DFT results

[LAK on r²SCAN geometries] amorphous InGaZnO4 (cooled at 3 K/ps), O atom (bonded to 1 In and 3 Zn; 3.30 Å from the defect) at an O vacancy (charge 0; the missing O was bonded to 1 Ga and 3 Zn; nearest metals Ga at 1.6 Å, Zn at 1.8 Å, Zn at 1.8 Å, Zn at 3.1 Å and Ga at 3.4 Å) (remark: such values missed their lab check; a learned potential made the glass): ¹⁷O quadrupole coupling constant (C_Q) = 2.10 MHz